hydroxylated m-ZrO₂(-111) with 4.5 × 10¹⁴ bridging OH/cm², reaction C2H3O2* + H2O → AcOH + OH* at a full inhibitor layer of acetic acid (bound by AcOH + OH* → C2H3O2* + H2O; 4.5 per nm²), cell footprint 1.33 nm²
functional: HSE06-D3(BJ)//r2SCAN+rVV10
remark: r2SCAN+rVV10 missed its lab check on layers' densities and losses; a higher saddle may lie on the way; the saddle may be that of another motion
activation barrier (from the adsorbed state): 1.39 eV
transition-state energy (relative to the separated reactants): 0.26 eV

amorphous Al2O3 with 7.2 OH per nm², 1,3-dimethylimidazol-2-ylidene adsorbed, 1.11 nm² cell
functional: ωB97M-V//r2SCAN+rVV10
remark: not checked against measurements; one patch of a glass that a learned potential made; the slab has a lower form
molecular adsorption energy (negative if bound): -1.93 eV

β-Si3N4 (P63/m), Mg on Si's site, charge -2
functional: GGA-PBEsol
remark: its small supercell probably lowers the symmetry
distance from Mg to N (the 3 nearest N): 1.94 Å
stretching force constant between Mg and N (the 3 nearest N): 10.1 eV/Å²
distance from Mg to N (the 4th nearest N): 1.95 Å
stretching force constant between Mg and N (the 4th nearest N): 9.4 eV/Å²

the gas-phase dissociation α-terpinene → C7H9 (SMILES CC1=CC=[C]CC1) + iPr, parent molecule: 1-isopropyl-4-methyl-1,3-cyclohexadiene
functional: r2SCAN-D4//ωB97X-D3(BJ)
remark: not checked against measurements
bond dissociation energy at 0 K: 3.82 eV

bcc tantalum
functional: HSE
remark: not checked against measurements
product ρλ of resistivity and mean free path (constant mean free path): 4.47 ×10⁻¹⁶ Ω m²

the reaction HCl* + O* → OH* + Cl* on Mo(321)
functional: RPBE//rev-vdW-DF2
remark: a lower minimum lies just before the saddle; no saddle was found on the path; the top lies below the separated reactants or products
energy of the proposed path's top above the separately adsorbed reactants: -0.28 eV

reaction HCl* → Cl* + H* on Ni/Si-terminated NiSi(111) precovered with 3.5 Cl per nm², 1.16 nm² of surface per periodic cell
functional: rev-vdW-DF2
remark: not checked against measurements; the layer rearranges into a higher form than its reference, and a lower one may exist
reaction energy (each species adsorbed separately): -0.86 eV

gas-phase DEA pathway from P(SH)₂ to the fragment anion SH⁻ and its neutral counterpart P(SH)
functional: B2GP-PLYP-D3(BJ)//ωB97X-D3(BJ)
remark: not checked against measurements; a ground state's spin is unsure
thermochemical threshold energy at 0 K: 0.52 eV